DFT results

r2SCAN predicts that a vacancy of Si next to interstitial H in Si2N2O [Cmc21] (charge -3) (remark: such values missed their lab check) has an initial-state N 1s core-level binding energy shift relative to the pristine crystal for an atom 3.4 Å from the defect center of -2.20 eV and an initial-state N 1s core-level binding energy shift relative to the pristine crystal for an atom 3.5 Å from the defect center of -1.49 eV.
ωB97X-D3(BJ) predicts that gaseous FeBr2 (name: iron dibromide) has a zero point energy (ZPE) of 0.047 eV.
ωB97M-V//ωB97X-D3(BJ) predicts that gaseous BCl3(OMe2) (name: trichloro(dimethyl ether)boron) has a proportion of Cl 3p character in the vertically ionised molecular orbital of 99 % and a root-mean-square orbital radius r_rms of the electron removed by vertical ionization of 2.1 Å.
PBEsol gives C on Sb's site in zinc-blende GaSb [F-43m] (charge -1) (remark: the host's gap nearly or wholly closes in this functional) an isotropic on-site force constant of C of 12.2 eV/Å².